{"formula": "HfZrO6", "sg": "Pm", "xc": "LDA", "remark": "doubtful", "CBM effective mass [m_0]": 1.04}
{"formula": "Sc4In2GaN7", "sg": "I4mm", "case": "uniaxially strained by +2.4% along [001]", "xc": "r2SCAN", "lattice parameter along the a axis [Å]": 3.188, "c lattice constant [Å]": 32.32, "crystal density [g/cm^3]": 5.838, "mean nearest-neighbour distance [Å]": 2.217, "shortest Ga nearest-neighbour distance [Å]": 2.149, "maximum first-shell bond length around gallium [Å]": 2.254}
{"formula": "MgSb4O8", "sg": "P-1", "xc": "r²SCAN+D3(BJ)", "mean atomic volume [Å3/atom]": 14.0}
{"formula": "Ta2NbMo3", "sg": "R-3m", "case": "same cell size and shape as Hf2NbMo3", "xc": "PET-MAD-S 1.6 (machine-learned potential)", "G_Hill [GPa]": 61.15, "isotropic Young's modulus in the Voigt–Reuss–Hill (VRH) scheme [GPa]": 166.0, "elastic constant C11 [GPa]": 289.0, "elastic constant C12 [GPa]": 157.6, "elastic constant C13 [GPa]": 150.7, "elastic constant C33 [GPa]": 255.4}
{"formula": "Ga4Al2PSb5", "sg": "R3", "case": "(10-10)-plane biaxial strain: -1.5%", "xc": "PBEsol", "mean atomic volume [Å3/atom]": 26.7}
{"formula": "Y3Ga5O12", "sg": "Ia-3d", "xc": "PBEsol", "G_Hill [GPa]": 84.30, "isotropic Young's modulus in the Voigt–Reuss–Hill (VRH) scheme [GPa]": 216.9, "elastic constant C11 [GPa]": 274.3, "elastic constant C12 [GPa]": 116.7, "elastic constant C44 [GPa]": 88.19, "experiment": "shear modulus = 92 GPa (garnet, single crystal, average from measured elastic constants, Brillouin scattering), Young's modulus = 235 GPa (garnet, single crystal, average from measured elastic constants, Brillouin scattering), C11 = 290 GPa (garnet), C12 = 117.3 GPa (garnet, single crystal, 300 K), C44 = 95.52 GPa (garnet, single crystal)"}
{"formula": "TaNi6Cd", "sg": "P4/mmm", "xc": "r2SCAN", "crystal density [g/cm^3]": 10.91, "mean nearest-neighbour distance [Å]": 2.552, "lattice parameter along the a axis [Å]": 3.668, "c lattice constant [Å]": 7.299, "mean bond length between the Cd site and its 12 nearest neighbours [Å]": 2.622}
{"formula": "rhombohedral NiLa2MnO6", "sg": "R-3", "xc": "r2SCAN", "formation energy per atom [eV/atom]": -2.84}
{"formula": "C10H6N2O4", "sg": "P-1", "case": "at 1.5 GPa", "xc": "HSE06+D3(BJ)", "calculated energy gap [eV]": 2.87}
{"formula": "Fe7Ni", "sg": "Pmmm", "case": "(001)-plane biaxial strain: -1.5%", "xc": "PBEsol", "magnetic moment [Bohr magnetons per atom]": 2.09}
{"formula": "Hg2Zn3Se5", "sg": "R3m", "xc": "Stillinger-Weber (force field)", "wavenumber of the lowest-lying optical phonon at the Brillouin zone centre (negative if imaginary) [cm⁻¹]": 31.74}
{"formula": "HfPd6Al", "sg": "Amm2", "xc": "MACE-MPA-0 (machine-learned potential)", "mean atomic volume [Å3/atom]": 15.7}
{"formula": "TiOsFeAl", "sg": "F-43m", "xc": "LDA", "calculated energy gap [eV]": 0.00}
{"formula": "Rh2Al3", "sg": "Fddd", "xc": "OFR2", "remark": "doubtful: it includes the strain energy of another functional's geometry", "formation energy per atom [eV/atom]": -0.83}
{"formula": "MgSc5Ni3Au3", "sg": "Imm2", "case": "on the lattice of MgSc5Cu3Ni3", "xc": "PBEsol", "DOS near EF (about ±0.4 eV) [states/eV per atom]": 0.615}
{"formula": "MgSc2Se4", "sg": "P-42m", "xc": "PET-OMat-S (machine-learned potential)", "elastic constant C44 [GPa]": 11.66, "ν_VRH": 0.338, "longitudinal wave velocity of the polycrystalline aggregate [km/s]": 3.283, "transverse wave speed cT in a polycrystalline solid [km/s]": 1.623, "Debye temperature (elastic) [K]": 174.9}